{"compound": "monoclinic ZrO2", "space_group": "P21/c", "system": "Se on O's site, charge -1, spin 1/2, on the O site with 3 Zr at a mean 2.09 Å, about C1 symmetry, nucleus: Zr with 6 O at 2.14 to 2.27 Å and 1 Se at 2.49 Å, with the most spin", "method": "hybrid DFT (HSE06)", "remark": "hardly checked against measurements for such a metal; the orbital term is left out, and may be large; the isotropic part lacks core polarization", "⁹¹Zr anisotropic hyperfine coupling constant b (A∥ = a + 2b) [MHz]": 10.3}
{"compound": "ordered Hf0.5Zr0.5O2", "space_group": "#7", "system": "complex formed by Zr-site La and Hf-site Ti, polar orthorhombic phase, Hf and Zr in alternate (001) planes, charge 0, spin 1/2, about C1 symmetry, nucleus: Zr with 7 O at 2.03 to 2.29 Å, 2.17 Å from the atom with the most spin", "method": "hybrid DFT (HSE06)", "remark": "a lower, rearranged state exists; the isotropic part lacks core polarization", "⁹¹Zr anisotropic hyperfine coupling constant b (A∥ = a + 2b) [MHz]": -0.49}
{"compound": "zircon (ZrSiO4)", "system": "complex formed by Si-site P and the Si vacancy, charge 0, spin 1/2, about Cs symmetry, nucleus: Zr with 8 O at 2.11 to 2.27 Å, 4.83 Å from the atom with the most spin", "method": "r²SCAN on HSE06 geometries", "remark": "the isotropic part lacks core polarization; in a test radical the isotropic part was over 25% off the all-electron value", "⁹¹Zr anisotropic hyperfine coupling constant b (A∥ = a + 2b) [MHz]": 0.02}